Formula; Case; Theory; Remark; H binding energy (positive if bound) relative to interstitial H 6.6 Å into Si0.75Ge0.25, Fermi level at the Si0.75Ge0.25 VBM [eV]
near-interface Ti_Si–H complex in HfO2/SiO2/Si0.75Ge0.25(001) with Si0.75Ge0.25 strained to Si; 3.2 Å into the Si0.75Ge0.25 from interface 1, its upper (001) face against SiO2; DFT-HSE06; "one site in one model; the passivant doesn't stay bonded at the defect; includes a wider rearrangement of the stack; not checked against measurements"; 1.23